Relaxed structures from a DFT study of a free-standing (010) film of 6 cation layers cut from polar orthorhombic (Pca21) Hf0.5Zr0.5O2; polar axis c, Hf and Zr in alternate planes, bare

They can include metastable forms, forms that only their symmetry keeps from distorting, and reference structures, such as a clean host or a free molecule. Many lattices were held, and may come from another functional. Learned potentials proposed many of the starting structures, and made any amorphous part.

A film (6 Hf, 24 O and 6 Zr atoms), relaxed in r2SCAN+rVV10:
36
Lattice="5.0614 0 0 -0.0189 5.2481 0 0 0 29.2" pbc="T T F"
O 0.219 4.337 7.003
O 2.771 1.526 7.184
Zr 4.042 3.033 7.86
Hf 1.491 0.298 8.096
O 0.217 1.74 8.707
O 2.585 3.977 8.96
O 0.046 4.197 9.606
O 2.402 1.159 9.884
Hf 1.136 2.696 10.472
Zr 3.646 5.093 10.775
O 4.976 1.368 11.379
O 2.578 3.53 11.69
O 0.075 3.809 12.216
O 2.771 0.73 12.526
Zr 4.095 2.223 13.145
Hf 1.527 4.651 13.438
O 0.224 0.882 14.122
O 2.676 3.187 14.324
O 0.159 3.384 14.873
O 2.511 0.458 15.094
Hf 1.288 1.845 15.863
Zr 3.8 4.415 15.946
O 4.926 0.718 16.794
O 2.352 3.317 16.878
O 2.231 0.919 17.7
O 4.774 3.526 17.669
Zr 3.315 2.368 18.614
Hf 0.783 4.993 18.572
O 4.802 1.203 19.46
O 2.245 3.868 19.488
O 4.978 4.11 20.433
O 2.479 1.524 20.479
Zr 3.916 0.363 21.317
Hf 1.371 3.008 21.292
O 0.077 1.661 22.171
O 2.57 4.277 22.197

A film (6 Hf, 24 O and 6 Zr atoms), relaxed in r2SCAN+rVV10:
36
Lattice="5.0614 0 0 -0.0189 5.2481 0 0 0 29.2" pbc="T T F"
O 3.093 4.271 6.994
O 0.568 1.662 7.087
Hf 1.912 0.304 7.89
Zr 4.389 2.945 7.931
O 2.967 1.781 8.735
O 0.423 4.473 8.793
O 2.768 4.7 9.663
O 0.183 2.113 9.841
Hf 1.283 3.678 10.586
Zr 3.812 0.942 10.7
O 2.561 2.356 11.388
O 4.904 4.593 11.706
O 2.34 4.853 12.205
O 4.775 1.793 12.515
Zr 3.476 3.337 13.106
Hf 0.936 0.471 13.451
O 2.195 2.028 13.98
O 4.945 4.129 14.395
O 2.4 4.478 14.807
O 0.085 1.33 15.217
Hf 1.335 2.918 15.726
Zr 3.878 0.01 16.109
O 2.613 1.609 16.599
O 4.941 3.676 17.029
O 2.375 4.037 17.464
O 4.702 0.845 17.897
Zr 3.44 2.433 18.396
Hf 0.912 4.79 18.743
O 2.142 1.144 19.265
O 4.89 3.279 19.62
O 2.367 3.563 20.205
O 0.035 0.48 20.524
Hf 1.273 1.967 21.085
Zr 3.833 4.454 21.353
O 2.585 0.751 21.973
O 0.029 3.16 22.206
